[r2SCAN+rVV10] monoclinic AuBrF₆ in #4: average Au vibrational frequency ωav = 140 cm-1, average Br vibrational frequency ωav = 205 cm-1, average F vibrational frequency ωav = 302 cm-1
[r2SCAN] filled skutterudite Fe₄SrSb₁₂: average Sr vibrational frequency ωav = 95 cm-1, average Fe vibrational frequency ωav = 227 cm-1, average Sb vibrational frequency ωav = 122 cm-1
[r2SCAN+U] stibivanite (VSb₂O₅) in #15: average V vibrational frequency ωav = 356 cm-1, average Sb vibrational frequency ωav = 159 cm-1, average O vibrational frequency ωav = 429 cm-1
[r2SCAN] monoclinic Hf₃Mn₂S₈ in #12: average Mn vibrational frequency ωav = 146 cm-1, average Hf vibrational frequency ωav = 110 cm-1, average S vibrational frequency ωav = 248 cm-1
[r2SCAN] tetragonal InMn₂AgS₄ in #121: average Ag vibrational frequency ωav = 69 cm-1, average Mn vibrational frequency ωav = 160 cm-1, average In vibrational frequency ωav = 123 cm-1, average S vibrational frequency ωav = 248 cm-1
[r2SCAN+U] rhombohedral Mn₅Sr₆O₁₅ in #155: average Sr vibrational frequency ωav = 130 cm-1, average Mn vibrational frequency ωav = 317 cm-1, average O vibrational frequency ωav = 410 cm-1
[r2SCAN] monoclinic Bi₂Sr₂O₂Se₃ in #12: average Sr vibrational frequency ωav = 121 cm-1, average Bi vibrational frequency ωav = 88 cm-1, average O vibrational frequency ωav = 375 cm-1, average Se vibrational frequency ωav = 109 cm-1
[r2SCAN] orthorhombic TiCrAgS₄ in #24: average phonon frequency ⟨ω⟩ = 217 cm-1, θD (from mean phonon frequency) = 416 K, width of the largest phonon bandgap = 12 cm-1, ZPVE = 40.3 meV atom⁻¹, heat capacity per unit mass at constant volume and 298 K = 0.468 kJ/(kg K)